PBEsol predicts that NiTa₃O₈ (Cm, #8) has an atomic volume of 12.9 Å3/atom.
HSE06 gives AuCuNiSr (Pm, #6) a theoretical electronic band gap of 0.00 eV.
mBEEF predicts that Li2SiSO6 (R3) has a direction-averaged hole mass mh (harmonic mean) of 3.474 m_0.
PBEsol predicts that Mn₂GeSe₄ (I-42m, #121) (under uniaxial strain of -1.6% in the [001] direction) has a theoretical electronic band gap of 0.73 eV.